LDA run on AsCHf2 in No. 194 finished: mean atomic volume = 15.1 Å3/atom
r²SCAN run on Cd4SrO5 in I4/m finished: directional harmonic mean hole mass ⟨1/mh*⟩⁻¹ = 1.276 m₀
MS-B86bl run on S2Se4Sn2W in No. 156 finished: near-Fermi-level density of states (DOS, window half-width ≈ 0.2 eV) = 0.227 states/eV per atom
r2SCAN+SOC run on RbRaF6 in Pm-3, -2% uniaxial strain along [001] finished: near-Fermi-level density of states (DOS, window half-width ≈ 0.2 eV) = 1.322 states/eV per atom, elastic strain energy = 0.280 meV atom⁻¹, stress along the uniaxial loading direction (positive for tension) = -0.251 GPa
BEEF-vdW run on InMgZn2 in No. 65 (remark: doubtful: it relaxed to a cell whose proportions differ from the given one's by over 8%) finished: mean atomic volume = 20.4 Å3/atom
r²SCAN run on CdCu2S2Te2Ti in No. 42, P = 2 GPa finished: mean atomic volume = 23.4 Å3/atom
r²SCAN run on Sr3PbO4 in Amm2, +1.5% biaxial strain in the (100) plane finished: elastic strain energy = 3.933 meV atom⁻¹, mean in-plane normal stress in the tension-positive convention = 2.322 GPa
PET-MAD-S 1.6+D3(BJ) (machine-learned potential) run on InPS4Zn in No. 74 finished: minimum optical phonon frequency ω_min at the Γ point (imaginary modes negative) = -161.5 1/cm